Computed values

A thin film exposing the (100) face of TiO$_{2}$ (titania) (thickness ~14 Å, Se replacing the outermost O atoms) was studied in DFT-LDA, where its computed band gap equals 0.00 eV.
Within HSE06 hybrid DFT, Ge substituting for Si (site 1 of 2) in HfZrSi2O8 in I-4m2 (1 in 6) is found to have a computed widest gap near the Fermi level of 6.426 eV and a computed gap between filled and empty levels of 6.426 eV.